According to a mean-field microkinetic model on rev-vdW-DF2 (worse than guessing on published processes), thermal ALD of MoSi2 on Mo/Si-terminated tetragonal MoSi2(110) from MoCl4, then SiH3N(CH3)2 (doses: 10 Pa for 2 s then 100 Pa for 10 s, with 5 s purges) (remark: this model missed its lab check; saturation is unsure, as dense layers rebuild the surface; self-limited growth, with solid C favoured; the amount may depend on the film's assumed reach) has a net Mo atom uptake per ALD cycle at 300 °C of 18 atoms/nm², a net Si atom uptake per ALD cycle at 300 °C of 36 atoms/nm², a net Mo atom uptake per ALD cycle at 400 °C of 24 atoms/nm² and a net Si atom uptake per ALD cycle at 400 °C of 48 atoms/nm².
At the level of a mean-field microkinetic model on RPBE//rev-vdW-DF2 (worse than guessing on published processes), thermal ALD of Mo5Si3 on Si-terminated Mo5Si3(110) from MoO2Br2, then SiHCl3, then H2 (doses: 10 Pa for 2 s then 100 Pa for 10 s then 100 Pa for 10 s, with 5 s purges) (remark: this model missed its lab check; some by-products' volatility is assumed; saturation is unsure, as dense layers rebuild the surface; no growth of Mo5Si3, with solid SiO2 favoured; that may be false, as this functional puts deposition too far uphill) shows a net Mo atom uptake per ALD cycle at 100 °C of 0.00 atoms/nm², a net Si atom uptake per ALD cycle at 100 °C of 0.00 atoms/nm², a net Mo atom uptake per ALD cycle at 200 °C of 0.00 atoms/nm², a net Si atom uptake per ALD cycle at 200 °C of 0.00 atoms/nm², a net Mo atom uptake per ALD cycle at 300 °C of 0.00 atoms/nm² and a net Si atom uptake per ALD cycle at 300 °C of 0.00 atoms/nm².
At the level of a mean-field microkinetic model on RPBE//rev-vdW-DF2 (worse than guessing on published processes), thermal ALD of Mo on Mo(110) from Mo(C6H6)2, then O2, then H2 (doses: 10 Pa for 2 s then 100 Pa for 10 s then 100 Pa for 10 s, with 5 s purges) (remark: this model missed its lab check; the model has no sink for the precursor's carbon, so any that stays limits growth; saturation is unsure, as dense layers rebuild the surface; no growth of Mo, with solid Mo4O11 favoured; that may be false, as this functional puts deposition too far uphill; not yet steady; the lack of growth may be false, as a ligand can't leave in the model; a gap in growth may be false, as a full layer can jam in the model) shows a net Mo atom uptake per ALD cycle at 200 °C of 0.00 atoms/nm².